Compound & Symmetry & Method & Mean atomic volume [A^3/atom] \\
\hline
Hf4Mo & R-3m & optB86b-vdW & 20.2 \\
SrAuO2 & C2/m & TM & 15.7 \\